We ran r2SCAN+rVV10 on a (100)-oriented surface of Cl1 Ni1 O3 Sr2 (P4/nmm, No. 129) (slab thickness = 7.6 Å) and found that its E_vac − E_VBM is 5.0 eV.
When a (100)-oriented surface of Ag2 Ba2 Se5 Th1 (C2/m, No. 12) (slab thickness = 19.0 Å) is calculated with PBEsol, the E_vac − E_VBM is 4.3 eV.
We ran TASK on a (100)-oriented surface of Al1 In1 O3 (Pnma, No. 62) (slab thickness = 5.2 Å) and found that its E_vac − E_VBM is 6.3 eV.
We ran HISS on the (100) surface of MgLaNO (Pca21) (8.5 Å film) and found that its E_vac − E_VBM is 4.4 eV.
We ran LDA+U on the (110) surface of YNiF5 (C2/c) (10.1 Å film) (remark: not the ground state) and found that its E_vac − E_VBM is 8.5 eV.
When an atomically thin sheet of S1 Sb2 Te2 (Pm, No. 6) (1L) is calculated with HSE06+D3 (remark: doubtful), the E_vac − E_VBM is 5.7 eV.
We ran r2SCAN+D3(BJ)-ATM on the (001) surface of Sr2ZnO3 (C2/c) (11.8 Å film) and found that its E_vac − E_VBM is 4.6 eV.
When an atomically thin sheet of Mo4 S5 Se2 Te1 is calculated with r2SCAN+rVV10 (remark: doubtful), the E_vac − E_VBM is 5.5 eV.
When a (110)-oriented surface of Lu2 O7 Zr2 (C2/m, No. 12) (slab thickness = 16.3 Å) is calculated with r2SCAN+rVV10, the E_vac − E_VBM is 6.8 eV.
We ran PBEsol on a (010)-oriented surface of Cu2 Hg1 S1 Se3 Si1 (Cm, No. 8) (slab thickness = 8.0 Å) and found that its E_vac − E_VBM is 5.5 eV.
We ran HSE06 on the (110) surface of ZnO (I4/m) (11.6 Å film) and found that its E_vac − E_VBM is 6.8 eV. Experimentally, ZnO (P63mc) has an ionisation energy of 7.47 eV (valence band maximum relative to vacuum).
We ran PBEsol on a (11-20)-oriented surface of Sc2Te3 (scandium(III) telluride) (R-3, No. 148) (slab thickness = 3.5 Å) and found that its E_vac − E_VBM is 5.0 eV.
We ran HSE06+D3(BJ) on an atomically thin sheet of O5 Se1 U1 (P21/m, No. 11) (1L) and found that its E_vac − E_VBM is 8.3 eV.
When a (100)-oriented surface of Mg3 Mn1 O4 (I4/mmm, No. 139) (slab thickness = 8.5 Å) is calculated with BEEF-vdW (remark: not the ground state), the E_vac − E_VBM is 2.6 eV.
We ran HISS on a tellurium atom occupying a selenium lattice site (Te_Se) (site 1 of 2) in a sheet of Sb2Se3 (antimony(III) selenide) (on 1 of 18 sublattice sites) (remark: doubtful: the result may have an error that comes from the set-up or the analysis) and found that its E_vac − E_VBM is 5.6 eV.
We ran PBEsol on a (010)-oriented surface of Cs1 F3 Na2 (Immm, No. 71) (slab thickness = 9.1 Å) and found that its E_vac − E_VBM is 6.1 eV.
When a (100)-oriented surface of As1 In5 P2 Sb2 (Imm2, No. 44) (slab thickness = 8.7 Å) is calculated with PBEsol, the E_vac − E_VBM is 4.9 eV.
We ran PBEsol on the (110) surface of Cs3BP2 (C2/c) (6.6 Å film) and found that its E_vac − E_VBM is 2.4 eV.
When a (100)-oriented surface of Bi1 Mg1 Rb1 (P4/nmm, No. 129) (slab thickness = 4.9 Å) is calculated with revTPSS, the E_vac − E_VBM is 2.8 eV.
We ran r2SCAN+D3(BJ)-ATM on an atomically thin sheet of Ge1 O6 Pd2 (C2/m, No. 12) (N = 2 layers) and found that its E_vac − E_VBM is 8.2 eV.
When a neutral calcium vacancy (V_Ca) in a sheet of Br6 Ca2 Pb1 (periodic cell with 27 atoms) is calculated with HSE06, the E_vac − E_VBM is 7.7 eV.
We ran HSE06 on a (010)-oriented surface of alpha-ruthenium tetraphosphide (slab thickness = 11.6 Å) and found that its E_vac − E_VBM is 5.6 eV.
We ran HSE06 on a (0001)-oriented surface of ilmenite-type sodium manganese trichloride (slab thickness = 12.3 Å) and found that its E_vac − E_VBM is 8.1 eV.
When a (100)-oriented surface of Pb2 Se1 Te1 (Pmmn, No. 59) (slab thickness = 4.4 Å) is calculated with HSE06, the E_vac − E_VBM is 4.8 eV.
When a neutral chlorine vacancy (V_Cl) in a sheet of Ca1 Cl6 Mn1 (periodic cell with 32 atoms) is calculated with HISS, the E_vac − E_VBM is 8.9 eV.
We ran HISS on a (100)-oriented surface of N1 Nb1 O3 Zr1 (P21, No. 4) (slab thickness = 5.0 Å) and found that its E_vac − E_VBM is 8.4 eV.
When a sheet of CoCl3 (C2/m) (3 layers) is calculated with LDA, the E_vac − E_VBM is 6.6 eV.
We ran r2SCAN on a (001)-oriented surface of tetragonal cerium niobate (slab thickness = 5.6 Å) and found that its E_vac − E_VBM is 3.8 eV.
When a (001)-oriented surface of Nd1 S6 Y3 (P21/m, No. 11) (slab thickness = 10.6 Å) is calculated with r2SCAN, the E_vac − E_VBM is 5.5 eV.
We ran HISS+SOC on a (110)-oriented surface of Sr2V2O7 (strontium pyrovanadate) (C2/m, No. 12) (slab thickness = 11.8 Å) and found that its E_vac − E_VBM is 7.8 eV.
When a (11-20)-oriented surface of Cl1 Cs1 F6 (R-3, No. 148) (slab thickness = 7.9 Å) is calculated with HSEsol, the E_vac − E_VBM is 8.8 eV.
We ran r2SCAN-L on a sheet of MgSnSi2O6 (R3) (1 layer) (remark: doubtful) and found that its E_vac − E_VBM is 4.6 eV.